Computed values

ordered Ge$_{0.5}$Si$_{0.5}$C (space group P3m1) | PBE | volume 11.3 Å³/atom
InNa3S2 (space group Pmmm) | LDA | bulk modulus 27 GPa
cubic La2O3 (space group Ia-3) | PBEsol | lowest optical phonon at the zone centre (negative if imaginary) 75.45 cm⁻¹
Sc$_2$In$_3$Al$_3$N$_8$ (space group Cmm2) | PBE | bulk modulus 149 GPa